First-principles data

Compound & Case & Theory & Remark & ⁷¹Ga quadrupole coupling constant (C_Q) [MHz] \\
\hline
amorphous phase of In-Ga-Zn-O with 1:2:1 cation stoichiometry & Ga atom (bonded to 5 O; to 6 O without the defect; 2.11 Å from the defect) at an O vacancy (charge +2; the missing O was bonded to 1 In and 2 Ga; nearest metals Ga at 2.1 Å, In at 2.4 Å, Ga at 2.5 Å, Ga at 3.2 Å and Ga at 3.4 Å) & LAK on r2SCAN geometries & such values missed their lab check; a learned potential made the glass & -22.7 \\
amorphous InGaZnO4 of low density (5.24 g/cm³) & Ga atom (bonded to 4 O; 3.67 Å from the defect) at an O vacancy holding one H (charge -1; as H on metal; the missing O was bonded to 1 Ga and 2 Zn; nearest metals Zn at 1.3 Å, Zn at 1.6 Å, Ga at 1.7 Å, In at 3.1 Å and Zn at 3.5 Å) & LAK on r2SCAN geometries & such values missed their lab check; a learned potential made the glass; metals trap two of the electrons, and in HSE06 such forms are almost never as stable as charge +1; the sign means little, as η is near 1 & 14.0 \\